Calculated properties

## AgTaWO$_6$ (space group R3)
r2SCAN+U, with faces that a learned potential relaxed and DFT didn't results
nanoparticle formation energy ΔE$_f$ at a size of 5 nm, using slab models relaxed only with a machine-learned interatomic potential: -2.144 eV/atom

## monoclinic NaNiO$_2$
r2SCAN+U, with faces that a learned potential relaxed and DFT didn't results
nanoparticle formation energy ΔE$_f$ at a size of 5 nm, using slab models relaxed only with a machine-learned interatomic potential: -1.292 eV/atom

## Nb$_5$Pd$_2$ (space group I4/mmm)
r2SCAN+rVV10, with faces that a learned potential relaxed and DFT didn't results
nanoparticle formation energy ΔE$_f$ at a size of 5 nm, using slab models relaxed only with a machine-learned interatomic potential: 0.139 eV/atom

## alpha-NaVO$_3$ (space group C2/c)
r2SCAN, with faces that a learned potential relaxed and DFT didn't results
nanoparticle formation energy ΔE$_f$ at a size of 5 nm, using slab models relaxed only with a machine-learned interatomic potential: -2.448 eV/atom

## Pr$_{12}$Ni$_6$Bi (space group Im$\bar{3}$), face: (1 0 0)
r2SCAN+rVV10, with faces that a learned potential relaxed and DFT didn't results
nanoparticle formation energy ΔE$_f$ at a size of 5 nm, using slab models relaxed only with a machine-learned interatomic potential: -0.044 eV/atom

## Nd$_4$RuAl (space group F$\bar{4}$3m), face: (1 0 0)
r2SCAN+rVV10, with faces that a learned potential relaxed and DFT didn't results
nanoparticle formation energy ΔE$_f$ at a size of 5 nm, using slab models relaxed only with a machine-learned interatomic potential: -0.035 eV/atom

## Ba$_3$SO$_6$ (space group Fm$\bar{3}$m), face: (1 1 0)
r2SCAN, with faces that a learned potential relaxed and DFT didn't results
nanoparticle formation energy ΔE$_f$ at a size of 5 nm, using slab models relaxed only with a machine-learned interatomic potential: -2.222 eV/atom

## BaMn3O6 (space group Pnma)
r2SCAN, with faces that a learned potential relaxed and DFT didn't results
nanoparticle formation energy ΔE$_f$ at a size of 5 nm, using slab models relaxed only with a machine-learned interatomic potential: -2.225 eV/atom

## EuGd$_2$BeO$_5$ (space group P2$_1$/c)
r2SCAN, with faces that a learned potential relaxed and DFT didn't results
nanoparticle formation energy ΔE$_f$ at a size of 5 nm, using slab models relaxed only with a machine-learned interatomic potential: -3.291 eV/atom

## Ba2Ta15O32 (space group R-3)
r2SCAN, with faces that a learned potential relaxed and DFT didn't results
nanoparticle formation energy ΔE$_f$ at a size of 5 nm, using slab models relaxed only with a machine-learned interatomic potential: -2.861 eV/atom

## Y$_5$W$_2$O$_{12}$ (space group C2/m)
r2SCAN, with faces that a learned potential relaxed and DFT didn't results
nanoparticle formation energy ΔE$_f$ at a size of 5 nm, using slab models relaxed only with a machine-learned interatomic potential: -3.219 eV/atom

## β-Mn2V2O7 (space group C2/m)
r2SCAN+U, with faces that a learned potential relaxed and DFT didn't results
nanoparticle formation energy ΔE$_f$ at a size of 5 nm, using slab models relaxed only with a machine-learned interatomic potential: -2.260 eV/atom

## Ag$_2$CdGeTe$_3$Se (space group P1)
r2SCAN+rVV10, with faces that a learned potential relaxed and DFT didn't results
nanoparticle formation energy ΔE$_f$ at a size of 5 nm, using slab models relaxed only with a machine-learned interatomic potential: -0.102 eV/atom

## Bi$_3$O$_2$F$_5$ (space group Pnma)
r2SCAN, with faces that a learned potential relaxed and DFT didn't results
nanoparticle formation energy ΔE$_f$ at a size of 5 nm, using slab models relaxed only with a machine-learned interatomic potential: -2.163 eV/atom

## Sr$_2$ZnO$_3$ (space group C2/c)
r2SCAN, with faces that a learned potential relaxed and DFT didn't results
nanoparticle formation energy ΔE$_f$ at a size of 5 nm, using slab models relaxed only with a machine-learned interatomic potential: -2.413 eV/atom

## CsBa2Nb3O10 (space group P4/mmm)
r2SCAN, with faces that a learned potential relaxed and DFT didn't results
nanoparticle formation energy ΔE$_f$ at a size of 5 nm, using slab models relaxed only with a machine-learned interatomic potential: -2.961 eV/atom

## NaBa4Sb3O12 (space group Im-3m)
r2SCAN, with faces that a learned potential relaxed and DFT didn't results
nanoparticle formation energy ΔE$_f$ at a size of 5 nm, using slab models relaxed only with a machine-learned interatomic potential: -2.217 eV/atom

## LaCo$_5$P$_3$ (space group Cmcm), face: (0 0 1)
r2SCAN, with faces that a learned potential relaxed and DFT didn't results
nanoparticle formation energy ΔE$_f$ at a size of 5 nm, using slab models relaxed only with a machine-learned interatomic potential: -0.500 eV/atom

## Mn$_7$F$_{16}$ (space group R$\bar{3}$)
r2SCAN+U, with faces that a learned potential relaxed and DFT didn't results
nanoparticle formation energy ΔE$_f$ at a size of 5 nm, using slab models relaxed only with a machine-learned interatomic potential: -2.813 eV/atom

## G-phase Ti$_6$Ni$_{16}$Si$_7$
r2SCAN, with faces that a learned potential relaxed and DFT didn't results
nanoparticle formation energy ΔE$_f$ at a size of 5 nm, using slab models relaxed only with a machine-learned interatomic potential: -0.484 eV/atom

## Sc$_8$Te$_3$ (space group C2/m)
r2SCAN+rVV10, with faces that a learned potential relaxed and DFT didn't results
nanoparticle formation energy ΔE$_f$ at a size of 5 nm, using slab models relaxed only with a machine-learned interatomic potential: -0.556 eV/atom

## YAlTeO$_6$ (space group P$\bar{3}$1c)
r2SCAN, with faces that a learned potential relaxed and DFT didn't results
nanoparticle formation energy ΔE$_f$ at a size of 5 nm, using slab models relaxed only with a machine-learned interatomic potential: -2.474 eV/atom

## ordered Sr$_{0.5}$Ca$_{0.5}$O$_2$ (space group C2/m)
r2SCAN+rVV10, with faces that a learned potential relaxed and DFT didn't results
nanoparticle formation energy ΔE$_f$ at a size of 5 nm, using slab models relaxed only with a machine-learned interatomic potential: -2.077 eV/atom

## Ba$_3$ZnNb$_2$O$_9$ (space group P$\bar{3}$m1), face: (0 0 1)
r2SCAN, with faces that a learned potential relaxed and DFT didn't results
nanoparticle formation energy ΔE$_f$ at a size of 5 nm, using slab models relaxed only with a machine-learned interatomic potential: -2.889 eV/atom

## AsSe$_2$ (space group C2)
r2SCAN+rVV10, with faces that a learned potential relaxed and DFT didn't results
nanoparticle formation energy ΔE$_f$ at a size of 5 nm, using slab models relaxed only with a machine-learned interatomic potential: -0.014 eV/atom

## RbBiO$_2$ (space group C2/c)
r2SCAN, with faces that a learned potential relaxed and DFT didn't results
nanoparticle formation energy ΔE$_f$ at a size of 5 nm, using slab models relaxed only with a machine-learned interatomic potential: -1.400 eV/atom

## Zn$_2$Sn$_2$As$_3$N (space group C2), face: (1 1 0)
r2SCAN+rVV10, with faces that a learned potential relaxed and DFT didn't results
nanoparticle formation energy ΔE$_f$ at a size of 5 nm, using slab models relaxed only with a machine-learned interatomic potential: 0.008 eV/atom

## HfGeO4 (space group I41/amd), face: (2 1 3)
r2SCAN, with faces that a learned potential relaxed and DFT didn't results
nanoparticle formation energy ΔE$_f$ at a size of 5 nm, using slab models relaxed only with a machine-learned interatomic potential: -2.668 eV/atom

## TiVC (space group Pnma)
r2SCAN, with faces that a learned potential relaxed and DFT didn't results
nanoparticle formation energy ΔE$_f$ at a size of 5 nm, using slab models relaxed only with a machine-learned interatomic potential: -0.337 eV/atom

## BiCuSe (space group Pnma)
r2SCAN+rVV10, with faces that a learned potential relaxed and DFT didn't results
nanoparticle formation energy ΔE$_f$ at a size of 5 nm, using slab models relaxed only with a machine-learned interatomic potential: -0.015 eV/atom

## CaCuVO4(OH) (space group P212121)
r2SCAN, with faces that a learned potential relaxed and DFT didn't results
nanoparticle formation energy ΔE$_f$ at a size of 5 nm, using slab models relaxed only with a machine-learned interatomic potential: -2.126 eV/atom

## Sr16V12O39 (space group P1)
r2SCAN, with faces that a learned potential relaxed and DFT didn't results
nanoparticle formation energy ΔE$_f$ at a size of 5 nm, using slab models relaxed only with a machine-learned interatomic potential: -2.917 eV/atom